First-principles data

PBEsol on HSE06 geometries run on rutile SnO₂, substitutional aluminum impurity at the tin site complexed with a substitutional fluorine impurity at the oxygen site, charge +1, spin 1/2, about Cs symmetry, nucleus: Al with 5 O at 1.85 to 2.04 Å, part of the defect, 2.04 Å from the atom with the most spin (remark: the isotropic part lacks core polarization) finished: isotropic ²⁷Al HFCC = -14.6 MHz, b(²⁷Al) = (A∥ − A_iso)/2 = 0.45 MHz
HSE06 run on sapphire (Al₂O₃), substitutional chlorine impurity at the oxygen site complexed with a substitutional gallium impurity at the aluminum site, charge +2, spin 1/2, about C1 symmetry, nucleus: Al with 6 O at 1.81 to 2.02 Å, 1.86 Å from the atom with the most spin (remark: the isotropic part lacks core polarization) finished: isotropic ²⁷Al HFCC = -27.6 MHz, b(²⁷Al) = (A∥ − A_iso)/2 = 0.83 MHz
PBEsol on HSE06 geometries run on wurtzite AlN [P63mc], S on N's site next to Zn on Al's site, charge +1, spin 1/2, about Cs symmetry, nucleus: Al with 4 N at 1.89 to 1.91 Å, 1.91 Å from the atom with the most spin (remark: the isotropic part lacks core polarization) finished: isotropic ²⁷Al HFCC = -12.7 MHz, b(²⁷Al) = (A∥ − A_iso)/2 = 0.40 MHz
DD-PBE0 on HSE06 geometries run on cubic Y₂O₃ [Ia3̄, #206], substitutional aluminum impurity at the yttrium site complexed with a substitutional zirconium impurity at the yttrium site, charge 0, spin 1/2, on the Y site with 6 O at a mean 2.28 Å and the Y site with 6 O at a mean 2.28 Å, about C1 symmetry, nucleus: Al with 4 O at 1.82 to 1.86 Å, part of the defect, 3.26 Å from the atom with the most spin (remark: the isotropic part lacks core polarization) finished: isotropic ²⁷Al HFCC = 34.0 MHz, b(²⁷Al) = (A∥ − A_iso)/2 = 0.51 MHz
r2SCAN on HSE06 geometries run on HfZrO₄ [Pc, #7], substitutional aluminum impurity at the zirconium site complexed with a substitutional tantalum impurity at the hafnium site, polar orthorhombic phase, Hf and Zr in alternate (001) planes, charge +1, spin 1/2, about C1 symmetry, nucleus: Al with 6 O at 1.92 to 1.98 Å, part of the defect, 1.96 Å from the atom with the most spin (remark: a lower, rearranged state exists; the isotropic part lacks core polarization) finished: isotropic ²⁷Al HFCC = -24.3 MHz, b(²⁷Al) = (A∥ − A_iso)/2 = 0.77 MHz
HSE06 run on hexagonal La₂O₃ [P3̄m1, #164], substitutional aluminum impurity at the lanthanum site complexed with an oxygen monovacancy, charge -2, spin 1, on the O site with 4 La at a mean 2.39 Å, about C1 symmetry, nucleus: Al with 3 O at 1.83 to 1.86 Å, part of the defect, 3.91 Å from the atom with the most spin (remark: the ground state is unsure; probably depends on the cell's size; the isotropic part lacks core polarization) finished: isotropic ²⁷Al HFCC = 4.99 MHz, b(²⁷Al) = (A∥ − A_iso)/2 = -0.29 MHz
PBEsol on HSE06 geometries run on HfO2 [Pca21], Al on Hf's site next to Ti on Hf's site, charge 0, spin 1/2, about C1 symmetry, nucleus: Al with 6 O at 1.88 to 2.03 Å, part of the defect, 1.88 Å from the atom with the most spin (remark: a lower, rearranged state exists; the electron may be partly the host's own; the isotropic part lacks core polarization) finished: isotropic ²⁷Al HFCC = -25.6 MHz, b(²⁷Al) = (A∥ − A_iso)/2 = 1.04 MHz